Computed values

With r²SCAN, we obtain for N1 Ti1 V1 (space group #31) an average energy of the filled V d states of -2.11 eV.